First-principles data

## Ag1 Pd1 Sn1 (Cm), lattice fixed to that of AgInSn
WC results
density of states within about 0.2 eV of the Fermi level: 0.474 states/eV per atom
mean Fermi velocity: 6.132 10⁵ m/s
Drude plasma energy (mean over directions): 5.272 eV
resistivity times mean free path, ρλ (mean over directions): 13.60 10⁻¹⁶ Ω m²

## Br6 Rb3 Sc1 (R-3)
SevenNet-0 (machine-learned potential) results
remark: without LO-TO splitting
highest zone-center phonon: 204 cm-1